Computed values

Rh2NiZn4 [I4/mmm], gallium-on-zinc substitution (Ga_{Zn}), site fraction 1/16
functional: PET-MAD-S 1.6 (machine-learned potential)
ΔE_sub: -0.5 eV

Bi2S2Se, arsenic-on-selenium substitution (As_{Se}) in a sheet, site fraction 1/7
functional: HSE06
remark: doubtful: it includes the strain energy of another functional's geometry
ΔE_sub: 2.0 eV

Ba2LaRuO6 [P-1], hafnium-on-lanthanum substitution (Hf_{La}), site fraction 1/4
functional: PBEsol
remark: not the ground state
ΔE_sub: -1.4 eV

Y3Ag2Al7 [C2/m], tin-on-aluminum substitution (Sn_{Al}) (6-fold site), site fraction 1/21
functional: MS1
remark: doubtful: it includes the strain energy of another functional's geometry
ΔE_sub: 0.2 eV

Nb6VPd [I4/mmm], Ni substituting for Pd, 1 in 4
functional: MACE-MPA-0 (machine-learned potential)
ΔE_sub: 0.3 eV

V2CrGaO6 [R3], nickel-on-vanadium substitution (Ni_{V}) (site 1 of 2), site fraction 1/8
functional: PBEsol
ΔE_sub: 2.9 eV

CuCd2GaTe4 [I-42m], aluminum-on-cadmium substitution (Al_{Cd}), site fraction 1/8
functional: PBEsol
ΔE_sub: 0.6 eV

kawazulite (Bi2Te2Se), sodium-on-bismuth substitution (Na_{Bi}), site fraction 1/14
functional: HSE06
remark: doubtful: it includes the strain energy of another functional's geometry
ΔE_sub: 0.4 eV

W2N3 [P63/mmc], sulfur-on-nitrogen substitution (S_{N}) (3-fold site), site fraction 1/24
functional: rVV10
ΔE_sub: -1.6 eV

KTaO3 [C2/m], zirconium-on-tantalum substitution (Zr_{Ta}), site fraction 1/6
functional: r2SCAN
ΔE_sub: 1.2 eV

YMnPt6 [P4/mmm], Zn substituting for Pt (next to 4 Mn and 8 Pt), 1 in 24
functional: PBEsol
ΔE_sub: -0.6 eV

CsCuBi2S4 [P21/m], tellurium-on-sulfur substitution (Te_{S}) (next to 4 Bi), site fraction 1/16
functional: HSE06
remark: doubtful: the cells may differ in a second way, such as a distortion that only some of them made, so their differences needn't come from the stated change
ΔE_sub: 0.3 eV

La3Y2Sn3 [P63/mcm], bismuth-on-tin substitution (Bi_{Sn}), site fraction 1/12
functional: vdW-DF2
remark: doubtful: it includes the strain energy of another functional's geometry
ΔE_sub: -0.2 eV

Ta4MoSSe9 [Cm], Sb substituting for Se (site 9 of 9), 1 in 27
functional: rVV10
ΔE_sub: 1.8 eV

TiAl3-type TaPd3, molybdenum-on-palladium substitution (Mo_{Pd}) (site 1 of 2), site fraction 1/27
functional: LDA
remark: doubtful: it includes the strain energy of another functional's geometry
ΔE_sub: 1.6 eV

BaSn2Ge2 [I4/mmm], Cs substituting for Ba, 1 in 5
functional: r2SCAN
ΔE_sub: 1.2 eV